DFT results

RPBE on rev-vdW-DF2 geometries gives one Co atom on a free-standing trigonal-prismatic (1H) NbS₂ monolayer missing one S atom from its upper face (remark: the same calculation in r2SCAN+rVV10 missed its lab check) a binding energy at the most stable site, relative to the free atom (positive = bound) of 3.63 eV, an energy of the transition state for crossing the sheet, with the free atom as zero of -1.89 eV, a relative energy of the deepest site (zero: adatom on pristine sheet) of 0.06 eV and an ETS for penetration vs. adatom on the pristine sheet of 1.80 eV.
TASK on r²SCAN geometries predicts that hydrogen-doped SnO₂ (space group P42/mnm) with 3.12% of the oxygen substituted (1.7×10²¹ dopant atoms/cm³) (periodic array of neutral dopants, at the undoped r2SCAN lattice, no spin-orbit coupling) (remark: the same calculation in HSE06 missed its lab check) has a rigid-band blue shift of the absorption edge of the undoped host at the same electron density of 1.736 eV, an optical mass m_opt of the unperturbed host bands filled to the same electron concentration of 0.458 m_e and an unscreened plasma energy of the undoped host in the rigid-band approximation at the same electron concentration of 2.28 eV.
DFT (r2SCAN) gives an O atom (bonded to 1 In, 2 Ga and 1 Zn; to 1 In and 2 Ga without the defect; 2.90 Å from the defect) at interstitial H (charge -1; as H on metal; nearest metals In at 2.1 Å, In at 2.1 Å, Zn at 2.7 Å, Ga at 2.7 Å and In at 2.7 Å) in non-crystalline InGaZnO₄ (remark: such values missed their lab check; a learned potential made the glass; usually not the lowest form at this charge; the sign means little, as η is near 1) a C_Q(¹⁷O) of 3.82 MHz and a η (EFG) of 0.98.
r²SCAN-D4/SMD//B3LYP-D4 predicts that the breaking of the In-N bond in [In(OH)₃-NH₂]⁻ (a model cluster for InN under alkaline conditions) by HCl in aqueous solution (3 further explicit waters, etchant at 1 mol/L, its parts already together, a path on which the metal first binds the new group) (remark: this method missed its lab check; the change with temperature is unreliable; the metal has fewer neighbors than in many solids, so may react far more easily than its film; the metal may hold too few waters; ωB97M-V's barriers on metals are below measured ones) has a log₁₀(k_TST/s⁻¹) per bond (80 °C, [preassociated etchant] = 1 M) of 7.1.
TASK on r²SCAN geometries predicts that N-substituted 4H-SiC (P63mc, 6.25% of Si atoms replaced, dopant density 3.0×10²¹ cm⁻³) (periodic array of neutral dopants, site beside 4 C (quasi-cubic), at the undoped r2SCAN lattice, site symmetry m, no spin-orbit coupling) (remark: not checked against measurements; another form is close in energy, and other methods may prefer it; the valence band edge is ill-defined) has a computed mean energy of the lowest minority-spin impurity band in the gap (above the valence band edge) of 0.17 eV, a computed bottom of the lowest minority-spin impurity band in the gap (above the valence band edge) of -0.64 eV, a computed top of the lowest minority-spin impurity band in the gap (above the valence band edge) of 0.73 eV, a filling fraction of the lowest-lying minority-spin impurity band within the gap of 100 %, a share on N of the lowest minority-spin impurity band in the gap of 12 % and a percentage of the lowest-energy minority-spin dopant-induced gap band residing on atoms next to nitrogen of 40 %.
LAK on r²SCAN geometries gives interstitial H (charge 0; as H on metal; nearest metals Zn at 1.7 Å, Zn at 1.8 Å, In at 2.4 Å, Zn at 3.2 Å and In at 3.3 Å) in amorphous InZnO_x (In/Zn = 1/1) (remark: not checked against measurements; a learned potential made the glass; the structure isn't a minimum in HSE06; this form is never the stable one in HSE06) an overall ESR hyperfine broadening from In, Ga and H nuclei (standard deviation σ) of 13.2 mT, a residual In, Ga and H hyperfine-induced ESR width without the dominant nucleus (SD of the full spectrum about its centre) of 10.6 mT and a spin participation number divided by the number of atoms in the cell (N ≈ 160) of 0.064.
r²SCAN+rVV10//rev-vdW-DF2 predicts that the H-transfer step from adsorbed CH₄ to the Ru(101̄1) surface, CH₄* → CH₃* + H* (remark: the same calculation in rev-vdW-DF2 missed its lab check) has an Ea from the adsorbed reactant of 0.58 eV and a TS energy vs. gas-phase reactant of 0.31 eV.
DFT (r2SCAN) predicts that an H that isn't a hydroxyl's at an O vacancy holding two H (charge +1; with a neutral H atom or a hole on O) in amorphous InZnO_x (In/Zn = 1/3) (remark: a learned potential made the glass; such forms are almost never the stable ones; some sites aren't minima in HSE06; some sites ionize in HSE06) has a mean value of the isotropic ¹H hyperfine parameter over 8 sites of 303 MHz, a lowest isotropic hyperfine constant of ¹H across 8 sites of 9 MHz, a maximum ¹H Fermi contact term among 8 sites of 664 MHz and a SD (1σ) of ¹H a_iso over 8 sites of 239 MHz.
CCSD(T)//PBE0-D3(BJ) gives the gas-phase reaction TiCp2Cl2 + HF → TiCp2FCl + HCl (remark: not checked against measurements; the barrier from the reactants' complex may be much higher) a Δ‡H (one step, 298 K, from separated reactants) of 46.6 kJ mol⁻¹.
rev-vdW-DF2//r²SCAN+rVV10 gives the etch reaction AlF3(s) + 2 HI(g) → AlFI2(g) + 2 HF(g) of solid AlF₃ [R-3c] (remark: only r2SCAN+rVV10 has a lab check's verdict) an overall ΔE per removed atom of 3.52 eV.
PBEsol ΔSCF on r²SCAN+rVV10 geometries predicts that a surface W atom (bonded to H and 10 W, and to Si of the adsorbate; level with the adsorbate-free surface's top heavy atom) beside reacted SiHMe3 (split into C3H9Si (on W) and H (on W)) on bare W(110) (coverage 0.88 per nm²) (remark: its lab check passed, but had no case like this; other products may be lower) has a W 4f7/2 binding energy (referenced to the Fermi level, calibrated to one measured line) of 31.13 eV and a W 4f7/2 relative binding energy (substrate line set to zero) of -0.26 eV.
scalar-relativistic PBE0 gives an isolated system of one neutral magnesium atom and one neutral bromine atom (lowest electronic state found, relative to the separate atoms) (remark: not checked against measurements) a potential energy of interaction with the atoms 1.2 Å apart of 35.89 eV, a potential energy of interaction with the atoms 1.3 Å apart of 24.35 eV, a potential energy of interaction with the atoms 1.4 Å apart of 15.91 eV, a potential energy of interaction with the atoms 1.5 Å apart of 9.793 eV, a potential energy of interaction with the atoms 1.6 Å apart of 5.439 eV and a potential energy of interaction with the atoms 1.8 Å apart of 0.336 eV.
HISS gives an O-vacancy defect near the Al₂O₃–In₀.₅Ga₀.₅As(001) (cation-terminated) interface (0.8 Å into the amorphous Al2O3 from interface 2, the lower cation-terminated (001) face of In0.5Ga0.5As against Al2O3, at a site bonded to 1 Al + 1 Ga + 1 In) (remark: one site in one model; shallow levels aren't counted; includes a wider rearrangement of the stack; a lower structure may be missing) a charge state with minimum formation energy at the In₀.₅Ga₀.₅As VBM of 2 e and a favored charge state under n-type-limit conditions, EF = EC of In₀.₅Ga₀.₅As of 0.00 e.
RPBE//rev-vdW-DF2 gives the surface reaction Zn(acac)(ads) → Zn(ads) + acac(ads) on Cu(111) (acac: acetylacetonate) an Ea from the adsorbed reactant of 1.46 eV.
DFT-PBEsol predicts that vacancy-compensated Mg-doped ZrO₂ in the antipolar Pbca structure, 3.12% Mg on cation sites, 1.56% V_O on O sites (clamped to the polar phase's (001) plane at -2% biaxial strain, in its own lowest orientation, one quasi-random Zr31MgO63 cell) (remark: not checked against measurements) has an energy relative to the polar o-phase (Pca2_1) film of -37.6 meV per formula unit.
DFT (r2SCAN) predicts that a free-standing (100) nanofilm (thickness 1.21 nm) of TaAs [I4₁md] (7 atomic layers, 300 K, current along [010]) (remark: not checked against measurements; magnetic here, unlike the bulk, perhaps spuriously; functionals differ widely on its moments) has a G_ball/W of 2.68 G₀/nm, a Sharvin conductance per unit cross section GSh/A of 0.172 ×10¹⁵ S/m², a ballistic conductance per area normalized to the bulk value of 4.22, a conductivity relative to bulk at the same constant relaxation time of 2.42 and a G↑/(G↑ + G↓) in the ballistic limit (↑ = majority spin) of 57 %.
ωB97M-V/SMD//B3LYP-D4 predicts that Si–N bond cleavage in Si(CH₃)₂(NH₂)-NHSiH₃ (a cluster model of SiCN) by HF₂⁻ in aqueous solution (3 further explicit waters, etchant at 1 mol/L, associative path) (remark: this method missed its lab check; probably overstates the barrier, as another protonated group would leave first; ωB97M-V's Si-N barriers are far below those from measured etch rates) has an activation free energy at 25 °C (largest rise from the reactants or any earlier minimum) of 79.0 kJ mol⁻¹, a log10(k_Eyring/s⁻¹) per bond at 25 °C with 1 mol/L etchant of -1.0 and a log_10 of the second-order transition-state theory rate constant per bond in M⁻¹ s⁻¹ (25 °C, dilute limit) of 1.4.
transition-state theory on r²SCAN+rVV10 predicts that H2 adsorbed on a full inhibitor layer of bis(dimethylamino)dimethylsilane (bound by SiMe2(NMe2)2 + H* → SiC4H12N* + C2H7N; 0.7 per nm²) on methylated amorphous SiO2 (a model of SiOCH), with 2.8 Si-CH3 and 1.4 OH per nm² (1.45 nm² cell, gas at 10 Pa) (remark: this method missed its lab check on layers' densities and losses; one patch of a glass that a learned potential made; the slab may have a lower form) has a log₁₀ of the equilibrium fractional surface coverage of the undissociated molecule at 250 °C, reactions excluded of -7.7.
PBE0-D3(BJ)//ωB97X-D3(BJ) gives the gas-phase dissociative electron attachment e⁻ + Si(OMe)3(O2CH) → Si(OMe)3 + O2CH⁻ (remark: not checked against measurements) a thermodynamic threshold (T = 0 K) of 1.87 eV.
scalar-relativistic ωB97M-V predicts that an isolated system of one neutral aluminum atom and one neutral lead atom (lowest electronic state found, relative to the separate atoms) (remark: not checked against measurements; lacks spin-orbit coupling, which matters here) has a potential energy of interaction with the atoms 1.6 Å apart of 11.29 eV, a potential energy of interaction with the atoms 1.8 Å apart of 4.397 eV, a potential energy of interaction with the atoms 2 Å apart of 1.079 eV, a potential energy of interaction with the atoms 2.2 Å apart of -0.693 eV and a potential energy of interaction with the atoms 2.4 Å apart of -1.594 eV.
RPBE on rescaled rev-vdW-DF2 geometries predicts that O at a subsurface interstitial site of Si-terminated C54-TiSi₂(111) (axes a < b < c, the most weakly bound atom of an adsorbed layer of 10.3 O atoms/nm² (7 per cell), with the others left on the surface, most stable site 2.15 to 4.3 Å deep) (remark: the same calculation in rev-vdW-DF2 missed its lab check on pure metals; the clean surface is partly reconstructed; reference state: metastable, as a structure with one of the layer's atoms under the surface lies lower) has an energy relative to the adsorbed state O* of 2.39 eV.
ωB97M-V//ωB97X-D3(BJ) gives gaseous Pd(acac) (name: (acetylacetonato)palladium) (remark: not checked against measurements; spin-contaminated) a vertical ionisation energy (VIE) of 8.07 eV.
harmonic transition-state theory on optB88-vdW//rev-vdW-DF2 gives MoF* + H* -> Mo* + HF* on molybdenum(110) (remark: the same calculation in rev-vdW-DF2 missed its lab check on barriers; the saddle is only one stage's, and another may be higher; DFT didn't follow the whole path) a log10 k_fwd (s⁻¹ per site, unit coverages) at 200 °C of -7.0, a log10 k_fwd (s⁻¹ per site, unit coverages) at 300 °C of -3.3, a log10 k_fwd (s⁻¹ per site, unit coverages) at 400 °C of -0.8 and a log₁₀(k_−1/s⁻¹), reverse step, per site with θ = 1 for each reacting adsorbate, T = 300 °C of 12.4.
rev-vdW-DF2//r²SCAN+rVV10 predicts that the etch step (*Si)SiBr3 → *SiBr + SiBr2(g) (SiBr2 leaving; once the site has reacted with 2 HBr) on mono-Br-terminated Si(100)-(2×1) (one Br bonded to each dimer atom) (1.18 nm² cell) (remark: r2SCAN+rVV10 missed its lab check on barriers; includes the strain of a crowded layer) has a barrier height of 0.99 eV and a reverse barrier from the adsorbed products of 1.15 eV.